{"compound": "tetragonal Ca₅GeSi₂", "space_group": "I4/mcm, no. 140", "method": "r²SCAN", "number of electrons in occupied 4s states per Ge atom": 1.7, "germanium 4s band centre (filled states only, Fermi level at zero) [eV]": -7.46, "number of electrons in occupied 4p states per Ge atom": 4.3, "germanium 4p band centre (filled states only, Fermi level at zero) [eV]": -1.15, "number of electrons in occupied 3p states per Si atom": 4.1, "silicon 3p band centre (filled states only, Fermi level at zero) [eV]": -1.53}
{"compound": "rhombohedral Ba₃CaY₃Te₈", "space_group": "R-3m, no. 166", "method": "r²SCAN+rVV10", "number of electrons in occupied 5p states per Ba atom": 6.0, "barium 5p band centre (filled states only, Fermi level at zero) [eV]": -14.58, "number of electrons in occupied 4d states per Y atom": 1.9, "number of electrons in occupied 5s states per Te atom": 1.8, "tellurium 5s band centre (filled states only, Fermi level at zero) [eV]": -11.62, "number of electrons in occupied 5p states per Te atom": 5.0}
{"compound": "tetragonal AgNi₂VSe₄", "space_group": "P-42m, no. 111", "method": "r²SCAN", "number of electrons in occupied 4p states per Se atom": 4.5, "selenium 4p band centre (filled states only, Fermi level at zero) [eV]": -3.89}
{"compound": "La2RhIr3Si4", "space_group": "P-4m2", "method": "r²SCAN", "number of electrons in occupied 5d states per La atom": 2.3, "lanthanum 5d band centre (filled states only, Fermi level at zero) [eV]": -3.16, "number of electrons in occupied 4f states per La atom": 0.2, "lanthanum 4f band centre (filled states only, Fermi level at zero) [eV]": -2.39, "number of electrons in occupied 4d states per Rh atom": 8.3, "rhodium 4d band centre (filled states only, Fermi level at zero) [eV]": -3.51}
{"compound": "triclinic Cs₂Th(SH)₂S₂", "space_group": "P-1, no. 2", "method": "r²SCAN+rVV10", "number of electrons in occupied 5p states per Cs atom": 6.0, "centre of gravity of the occupied Cs 5p states with respect to the top of the valence band [eV]": -7.53, "number of electrons in occupied 6d states per Th atom": 2.2, "number of electrons in occupied 5f states per Th atom": 0.6, "centre of gravity of the occupied Th 5f states with respect to the top of the valence band [eV]": -0.73, "number of electrons in occupied 1s states per H atom": 0.5}
{"compound": "tetragonal SrPd₃Ga₄", "space_group": "P4/mmm, no. 123", "method": "r²SCAN", "number of electrons in occupied 4d states per Pd atom": 9.3, "palladium 4d band centre (filled states only, Fermi level at zero) [eV]": -3.48, "number of electrons in occupied 4s states per Ga atom": 1.2, "gallium 4s band centre (filled states only, Fermi level at zero) [eV]": -6.39, "number of electrons in occupied 4p states per Ga atom": 2.1, "gallium 4p band centre (filled states only, Fermi level at zero) [eV]": -3.24}
{"compound": "monoclinic Sr₂Ca₃LaTe₆", "space_group": "C2/m, no. 12", "method": "r²SCAN+rVV10", "number of electrons in occupied 5d states per La atom": 2.1, "number of electrons in occupied 4f states per La atom": 0.2, "lanthanum 4f band centre (filled states only, Fermi level at zero) [eV]": -2.92, "number of electrons in occupied 5s states per Te atom": 1.8, "tellurium 5s band centre (filled states only, Fermi level at zero) [eV]": -12.12, "number of electrons in occupied 5p states per Te atom": 5.2}
{"compound": "orthorhombic Y₃Pt₂Ga₇", "space_group": "Cmmm, no. 65", "method": "r²SCAN", "number of electrons in occupied 4p states per Ga atom": 2.2, "gallium 4p band centre (filled states only, Fermi level at zero) [eV]": -3.22}